YScGaN3 in P3m1, #156 by DFT-LDA => hole effective mass mh* harmonically averaged over directions 0.624 mₑ